crystal & theory & remark & result \\
\hline
Cr(110) on SnO(001) (litharge structure) & r2SCAN+rVV10 & this method failed its lab check & interface separation energy 1.74 J/m2; work of adhesion (limited to the metal's work of cohesion) 1.74 J/m2; contact angle θ 116 ° \\
P63/mmc Ti(10-10) on Pbcn FeAl3Si2(100) & r2SCAN+rVV10 & - & work of separation per unit area 4.06 J/m2; minimum distance across the interface d$_{min}$ 2.57 angstrom; Φ(film) − Φ(substrate) -0.61 eV \\